Calculated properties

rVV10 predicts that PtCoSe₄ (space group P2/m) (-3% uniaxial strain along [010]) has a lowest q = 0 optical phonon frequency ν_opt (minus sign if imaginary) of 107.8 cm⁻¹.
r2SCAN gives NaPS (space group P2₁/m) a heat of formation of -0.71 eV/atom.
WC predicts that MgGeN₂ (space group I-42d) has a directional harmonic mean hole mass ⟨1/mh*⟩⁻¹ of 0.506 mₑ.
GFN1-xTB (tight binding) predicts that GaAlP2 (space group R3m) (at 6 GPa) has a V/N of 20.4 Å^3/atom.
PBEsol gives BaCaBeSb2 (space group Cmc21) (at 2 GPa) a V/N of 27.6 Å^3/atom.
PBEsol gives Sn₂CaAs (space group P4/mmm) a lowest q = 0 optical phonon frequency ν_opt (minus sign if imaginary) of 50.29 cm⁻¹.
LC-ωPBE gives Zn₃MgS₄ (space group C2/m) (on the lattice of MgCd3S4) a lowest q = 0 optical phonon frequency ν_opt (minus sign if imaginary) of -98.02 cm⁻¹.
PBEsol+SOC predicts that ZnAuZrMg (space group F-43m) (remark: without LO-TO splitting) has an ω_max(Γ) of 250 cm⁻¹.
HSE06 gives LiSb₃O₄Cl₂ (space group Amm2) a theoretical direct band gap of 3.477 eV.
GW (G0W0 from PBEsol) predicts that Ru₃Cr (space group Pm-3m) has a DOS near EF (about ±0.2 eV) of 0.914 states/eV per atom and an average band velocity magnitude at EF of 4.370 10⁵ m/s.
r2SCAN predicts that SnAs₂Se₄ (space group R-3m) (remark: doubtful: it includes the strain energy of another functional's geometry) has a heat of formation of -0.15 eV/atom.
r2SCAN-L gives Zr2NbAu (space group P4/mmm) a heat of formation of -0.26 eV/atom.